DFT results

We ran PBE on alpha-NiS (space group P63/mmc) and found that its density of states within about 0.4 eV of the Fermi energy is 0.753 states/eV per atom. When Sr2SeSO6 (space group Pm, No. 6) (periodic 1/1 multilayer) is calculated with r²SCAN, the volume per atom is 14.7 Å³/atom. When a two-dimensional crystal of SnSTe (2L, parallel, top-layer Te over bottom-layer S) is calculated with rev-vdW-DF2 (remark: doubtful), the work function Φ is 5.74 eV. We ran MACE-MPA-0 (machine-learned potential) on Nb2KRbO6 (space group Pma2, No. 28) (periodic 2/2 multilayer) and found that its shear modulus (VRH average) is 22.05 GPa and its polycrystalline Young's modulus (Hill) is 56.28 GPa. We ran LDA+SOC on NbTaN2 (space group P321, No. 150) and found that its calculated bandgap energy is 0.00 eV. We ran r²SCAN on PdNiCo2Si3Ge (space group Pm, No. 6) (periodic 1/1 multilayer) and found that its calculated bandgap energy is 0.00 eV. When Ni3Co3RuFe (space group P-4m2, No. 115) (periodic 1/1 multilayer) is calculated with PBEsol (remark: doubtful: it includes the strain energy of another functional's geometry), the E_form is 0.08 eV/atom. When In2AlGaN2As2 (space group Pmm2) (1 + 1 superlattice) is calculated with LAK, the density of states within about 0.4 eV of the Fermi energy is 0.207 states/eV per atom.